Simulation summary

Calculations on a silicon atom occupying a germanium lattice site (next to 2 Ge, 5 Hf and 4 Mo) in Mo₅Hf₅Ge₆ (No. 150) (1 in every 12 substituted) with SG4 yield an electronic DOS in a window of about ±0.4 eV centered on the Fermi energy of 0.672 states/eV per atom.
Calculations on an arsenic atom occupying a palladium lattice site in A15 PdV₃ (No. 223) (1 in every 8 substituted) with r²SCAN+SOC yield an electronic DOS in a window of about ±0.4 eV centered on the Fermi energy of 1.106 states/eV per atom.
Calculations on a zinc atom occupying an indium lattice site (8-fold site) in In₄Y₃ (No. 148) (1 in every 16 substituted) with DFT-r2SCAN yield an electronic DOS in a window of about ±0.4 eV centered on the Fermi energy of 0.596 states/eV per atom.
Calculations on a calcium atom occupying a magnesium lattice site (next to 1 Bi, 1 In and 10 Mg) in BiInMg₁₄ (No. 187) (1 in every 42 substituted) with DFT-r2SCAN yield an electronic DOS in a window of about ±0.4 eV centered on the Fermi energy of 0.394 states/eV per atom.
Calculations on a neutral Mo vacancy (next to 8 V) in V4Mo3 (R-3m) (28-atom cell) with r²SCAN-L yield an electronic DOS in a window of about ±0.4 eV centered on the Fermi energy of 1.006 states/eV per atom.
With DFT-HSE06, we obtain for Ba substituting for Ti in rock-salt TiN (Fm-3m) (1 in 27) an electronic DOS in a window of about ±0.4 eV centered on the Fermi energy of 0.302 states/eV per atom.
Calculations on Mg substituting for Sn in BaNi2SnSb (P4/nmm) (10% Mg) with HSE12 yield an electronic DOS in a window of about ±0.4 eV centered on the Fermi energy of 0.430 states/eV per atom.
Calculations on a neutral Rh vacancy (site 1 of 2) in HfRh6Ga (P4/mmm) (32-atom cell) with DFT-PBEsol yield an electronic DOS in a window of about ±0.4 eV centered on the Fermi energy of 0.937 states/eV per atom.
Calculations on a bismuth atom occupying a tin lattice site (site 4 of 4) in Sn₈Cu₃Au₅ (No. 164) (1 in every 24 substituted) with HISS yield an electronic DOS in a window of about ±0.4 eV centered on the Fermi energy of 0.291 states/eV per atom.
With vdW-DF3-opt2, we obtain for ZnGeTe (No. 156) an electronic DOS in a window of about ±0.4 eV centered on the Fermi energy of 0.377 states/eV per atom.
With r²SCAN+SOC, we obtain for Lu substituting for La (15-fold site) in La3Cu (Pnma) (1 in 24) an electronic DOS in a window of about ±0.4 eV centered on the Fermi energy of 1.164 states/eV per atom.
With DFT-PBEsol, we obtain for an aluminum atom occupying a cobalt lattice site in Ni₂PdCo (No. 123) (1 in every 8 substituted) an electronic DOS in a window of about ±0.4 eV centered on the Fermi energy of 1.200 states/eV per atom, a DOS spin polarization near E_F of -54.66 %, a net μ_spin per cell of 22.92 μ_B and a maximum local spin moment of 1.817 μ_B.
With r²SCAN+SOC, we obtain for Zr2In (Cmcm) an electronic DOS in a window of about ±0.4 eV centered on the Fermi energy of 0.950 states/eV per atom.
Calculations on TaCuGe (Pnma) with r²SCAN+SOC yield an electronic DOS in a window of about ±0.4 eV centered on the Fermi energy of 0.196 states/eV per atom.
Calculations on a bismuth atom occupying a calcium lattice site in Cu₂CaO₃ (No. 59) (1 in every 8 substituted) with DFT-PBEsol yield an electronic DOS in a window of about ±0.4 eV centered on the Fermi energy of 0.288 states/eV per atom.
With r²SCAN-L, we obtain for Hf2ZrC2 (R-3m) an electronic DOS in a window of about ±0.4 eV centered on the Fermi energy of 0.487 states/eV per atom.
Calculations on a neutral Ne interstitial in La12AlSn3 (P4/mmm) (32-atom cell) with OFR2 yield an electronic DOS in a window of about ±0.4 eV centered on the Fermi energy of 1.120 states/eV per atom.
With r²SCAN+rVV10, we obtain for a neutral titanium monovacancy (site 1 of 3) in Co₆Ti₅Sc (No. 71) (24 atoms per supercell) an electronic DOS in a window of about ±0.4 eV centered on the Fermi energy of 0.438 states/eV per atom, a DOS spin polarization near E_F of 54.61 %, a net μ_spin per cell of 6.81 μ_B and a maximum local spin moment of 1.296 μ_B.
Calculations on AgPd₂Hf (No. 123) with DFT-HSE06 yield an electronic DOS in a window of about ±0.4 eV centered on the Fermi energy of 0.275 states/eV per atom.
With HSE12s, we obtain for Nb substituting for W (next to 8 W) in Ta4W5 (I4/mmm) (1 in 15) an electronic DOS in a window of about ±0.4 eV centered on the Fermi energy of 0.642 states/eV per atom.
Calculations on a neutral scandium monovacancy in ScSeS (No. 12) (36 atoms per supercell) with DFT-PBEsol yield an electronic DOS in a window of about ±0.4 eV centered on the Fermi energy of 0.251 states/eV per atom.
Calculations on Y2CuZn4Ga3 (P-4m2) with BEEF-vdW yield an electronic DOS in a window of about ±0.4 eV centered on the Fermi energy of 0.360 states/eV per atom.
Calculations on SnGa₅Ba₅ (No. 187) with DFT-HSE06 yield an electronic DOS in a window of about ±0.4 eV centered on the Fermi energy of 0.319 states/eV per atom.
Calculations on Hg substituting for Zn (site 2 of 2) in Sr4Pd5Zn3 (P-6m2) (1 in 9) with OFR2 yield an electronic DOS in a window of about ±0.4 eV centered on the Fermi energy of 0.385 states/eV per atom.
Calculations on Pd₁₆ScZr (No. 12) with HSE12s yield an electronic DOS in a window of about ±0.4 eV centered on the Fermi energy of 0.625 states/eV per atom.
Calculations on neutral antisite nickel on the germanium sublattice in NiLaGeN (No. 129) (32 atoms per supercell) with vdW-DF2 yield an electronic DOS in a window of about ±0.4 eV centered on the Fermi energy of 0.503 states/eV per atom.
With r²SCAN+SOC, we obtain for Nb2TiMoC4 (I-4m2) an electronic DOS in a window of about ±0.4 eV centered on the Fermi energy of 0.410 states/eV per atom.
Calculations on a germanium atom occupying a silicon lattice site (next to 4 Hf, 4 Nb and 1 Zr) in ordered Hf₀.₅Zr₀.₅NbSi (No. 107) (1 in every 10 substituted) with DFT-PBEsol yield an electronic DOS in a window of about ±0.4 eV centered on the Fermi energy of 0.481 states/eV per atom.
Calculations on a lanthanum atom occupying a tungsten lattice site in Rh₃W (No. 194) (1 in every 6 substituted) with DFT-PBEsol yield an electronic DOS in a window of about ±0.4 eV centered on the Fermi energy of 0.714 states/eV per atom.
With DFT-PBEsol, we obtain for an iridium atom occupying a hafnium lattice site in Hf₂S (No. 194) (1 in every 16 substituted) an electronic DOS in a window of about ±0.4 eV centered on the Fermi energy of 0.489 states/eV per atom.
With r²SCAN+rVV10, we obtain for a zinc atom occupying a copper lattice site (4-fold site) in Cu₃Ba₂O₅ (No. 12) (1 in every 15 substituted) an electronic DOS in a window of about ±0.4 eV centered on the Fermi energy of 0.280 states/eV per atom.
With HISS, we obtain for a neutral aluminum monovacancy (next to 6 Al, 3 Nb and 3 Zr) in Al₂NbZr₃C₂ (No. 156) (32 atoms per supercell) an electronic DOS in a window of about ±0.4 eV centered on the Fermi energy of 0.335 states/eV per atom.